DFT results

crystal  space group  case  functional  remark  result
short-circuited Pd(001)/PbZr₀.₅Ti₀.₅O₃(001)/Pd(001) capacitor with a tetragonal P4mm film  -  16 cation planes thick, ending in (Zr,Ti)O2 below and PbO above, ordered alloy, fcc Pd strained to fit the film, single domain, at the top electrode  LDA on r2SCAN+rVV10 geometries  the same calculation in r2SCAN+rVV10 missed its lab check; sensitive to the k-mesh; sensitive to spin; an interface reacted; includes any change in the interface's bonding  n-type SBH difference between polarization states (away from minus toward the electrode) -0.24 eV
Ir(111) with no preadsorbed species  -  band of the antisymmetric N-H stretch of NH2 bonded to two Ir (2 modes per cell) at the reacting site after the step N2H4 → NH2* + NH2* (N2H4 dissociates at its N-N bond), supercell cross-section 1.0 nm²  rev-vdW-DF2  not checked against measurements; the product may have lower forms  integrated IR absorption intensity per cell, polarised along the surface normal 0.0 km/mol
HZO (HfZrO₄)  Pc  complex of yttrium substituting for zirconium and a hydrogen interstitial defect, net spin moment: 0 μB for charge 0, 1 μB for charge -1  HSE  one charge is never the lowest (negative U)  offset ΔQ of the potential energy curve minima for charge states 0 and -1 2.00 amu^½ Å; maximum atomic displacement between charge states 0 and -1 0.44 Å
amorphous In2O3  -  O atom (neighbours In at 2.10 Å (which has 5 O), In at 2.26 Å (6 O), In at 2.27 Å (6 O), In at 2.35 Å (6 O)), defect-free, quenched sample 7, 1 eV broadening, energy scale calibrated to ZnO's measured peak  LAK with a full core hole on r2SCAN geometries  such values missed their lab check; a learned potential made the glass  oxygen K-edge photoabsorption onset (defined by σ reaching 0.25 Mb) 531.31 eV; O K-edge XAS centroid (528–548 eV) 538.03 eV; O K-edge XAS peak position (1st of 2 peaks) 533.1 eV; energy of the 2nd of 2 peaks in the O K-edge XANES 538.5 eV
4H-silicon carbide  -  silver substituting for silicon, 4H, Si(h) site, charge state -1, 2 unpaired electrons  HSE  rough, as its electronic state depends on the k-points; the force constants are rough  smallest eigenvalue of the on-site force-constant matrix of Ag 10.2 eV/Å²; middle eigenvalue of the on-site force-constant matrix of Ag 11.5 eV/Å²; on-site force constant of Ag along the stiffest direction 14.4 eV/Å²
zinc-blende ZnTe  -  complex of aluminum substituting for zinc and nitrogen substituting for tellurium, 0 charge state, C_3v configuration  HSE06 at r2SCAN's lattice  further local modes may be missing  Al–N bond length at the defect (64-site supercell, single k-point) 1.866 Å
iPrOH adsorbed on bare Pt(111)  -  coverage 0.94 per nm², intact  r2SCAN+rVV10  this method missed its lab check  adsorption energy (negative if bound) -0.91 eV
aqueous cleavage of the Si-H bond of SiH2(NH2)-H (a cluster model of hydrogen-rich nitride or polysilazane) by water  -  associative route in pure H₂O, 3 explicit waters in addition to the reactants  B3LYP-D4/C-PCM  this method missed its lab check; probably overstates the barrier, as another protonated group would leave first  G(top) − G(bottom) at 25 °C for the two points that set the ωB97M-V barrier 95.5 kJ/mol